An ultrathin sheet of InGaSeTe was studied in MACE-MPA-0+D3(BJ) (machine-learned potential), where its energy of formation equals -0.31 eV per atom.

Within r2SCAN, HfScV$_2$Al$_4$Sb$_4$ (C222) (1 + 1 superlattice) (remark: doubtful: it includes the strain energy of another functional's geometry) is found to have an energy of formation of -0.15 eV per atom.

TaNb$_3$BiAsP$_2$ (Pm) (2 + 2 superlattice) was studied in PBE (remark: doubtful: it includes the strain energy of another functional's geometry), where its energy of formation equals -0.46 eV per atom.

PtPdSiGe (Pmc2$_1$) (1 + 1 superlattice) was studied in PET-OMAD-S (machine-learned potential), where its energy of formation equals -0.59 eV per atom.

MgInNb$_6$ (Pm$\bar{3}$) (1 + 1 superlattice) was studied in PBEsol, where its energy of formation equals 0.13 eV per atom.

ZrTiSi$_2$N$_4$O$_2$ (P1) (2 + 2 superlattice) was studied in PBEsol, where its energy of formation equals -1.83 eV per atom.

Within r2SCAN, Li2Cu2TiS4 (Cm) (2 + 2 superlattice) (remark: doubtful: it includes the strain energy of another functional's geometry) is found to have an energy of formation of -1.12 eV per atom.

Within PBE, MnCrNi$_2$As$_2$ (Pm) (2 + 2 superlattice) (remark: doubtful: it includes the strain energy of another functional's geometry) is found to have an energy of formation of -0.08 eV per atom.

Within MACE-MPA-0+D3(BJ) (machine-learned potential), In$_2$AlGaAsSb$_3$ (Pmm2) (1 + 1 superlattice) is found to have an energy of formation of -0.11 eV per atom.

Co$_2$Ni$_2$GeSi$_3$ (Pm) was studied in PW91 (remark: doubtful: it includes the strain energy of another functional's geometry), where its energy of formation equals -0.43 eV per atom.

CaPbCl$_4$ (R$\bar{3}$m) (2 + 2 superlattice) was studied in SevenNet-l3i5 (machine-learned potential), where its energy of formation equals -1.78 eV per atom.

ZrScRu$_6$C$_2$ (P4/mmm) (1 + 1 superlattice) was studied in PBEsol (remark: doubtful: it includes the strain energy of another functional's geometry), where its energy of formation equals -0.34 eV per atom.

Within PBEsol, Li2TaSbS6 (R3) (2 + 2 superlattice) is found to have an energy of formation of -0.69 eV per atom.

Within PBEsol, Ga$_3$AlSb$_2$As$_2$ (Amm2) (1 + 1 superlattice) is found to have an energy of formation of -0.19 eV per atom.

Within PBE+D3(BJ), MoTaSe$_2$S$_2$ (P$\bar{6}$m2) (2 + 2 superlattice) is found to have an energy of formation of -0.86 eV per atom.

Within r2SCAN, Bi$_2$Zn (I4/mmm) is found to have an energy of formation of 0.22 eV per atom.

Within r2SCAN, cubic lanthanum aluminium oxide (Pm$\bar{3}$m) is found to have an energy of formation of -3.69 eV per atom. As measured, LaAlO3 (perovskite, R-3c) has a formation enthalpy of -1801.6 kJ/mol (298 K).

TiVGe$_2$Si$_2$ (F222) (1 + 1 superlattice) was studied in SevenNet-l3i5 (machine-learned potential), where its energy of formation equals -0.36 eV per atom.

rock-salt caesium bromide was studied in PBE, where its energy of formation equals -1.89 eV per atom. Experiment gives CsBr (Pm-3m) a formation enthalpy of -394.6 kJ/mol (298 K).

WMoRu6 (P-6m2) was studied in PBE, where its energy of formation equals -0.06 eV per atom.

Within PBE, hexagonal antiperovskite Ba$_3$NBi is found to have an energy of formation of -0.78 eV per atom.

Within PBE, HfTiBC (Pc) (2 + 2 superlattice) (remark: doubtful: it includes the strain energy of another functional's geometry) is found to have an energy of formation of -0.56 eV per atom.

Within LDA, PbGeSn$_2$S$_2$Se$_2$ (P4/mmm) (1 + 1 superlattice) is found to have an energy of formation of -0.42 eV per atom.

NaBiSe$_2$ (P3m1) was studied in PET-MAD-S 1.6+D3(BJ) (machine-learned potential), where its energy of formation equals -0.67 eV per atom.